First-principles data

Calculations on NiPSiZr2 (space group P6_3/mmc) with r²SCAN yield a N_4d(EF) of Zr in states/(eV·Zr atom) of 0.76, a N_3d(EF) of Ni in states/(eV·Ni atom) of 0.50, a N_3p(EF) of Si in states/(eV·Si atom) of 0.20 and a N_3p(EF) of P in states/(eV·P atom) of 0.11.
With HSE06, we obtain for Br4MnSn (space group C2/m) a max. abs. magnetic moment per Mn atom (within atomic spheres) of 4.57 μB.